First-principles data

According to r2SCAN, a defect pair of Se on a lattice site and the O interstitial (Se(Si)–Oᵢ) in Si (net charge 0 e) (remark: such values missed their lab check; one k-point can split like atoms by about 0.3 eV; the frozen core may make Si's shifts 10 to 20% too large) has an initial-state Si 2p binding-energy shift from the perfect crystal (one atom 1.5 Å from the defect's centre) of 1.14 eV, an initial-state Si 2p binding-energy shift from the perfect crystal (mean over 3 atoms 3.0 Å from the defect's centre) of 0.40 eV, an initial-state Si 2p binding-energy shift from the perfect crystal (mean over 2 atoms 3.3 Å from the defect's centre) of 0.05 eV, an initial-state Si 2p binding-energy shift from the perfect crystal (mean over 2 atoms 3.6 Å from the defect's centre, the lower in value of 2 sorts there) of 0.10 eV, an initial-state Si 2p binding-energy shift from the perfect crystal (one atom 3.6 Å from the defect's centre, the higher in value of 2 sorts there) of 0.51 eV and an initial-state Si 2p binding-energy shift from the perfect crystal (mean over 2 atoms 3.8 Å from the defect's centre) of -0.14 eV.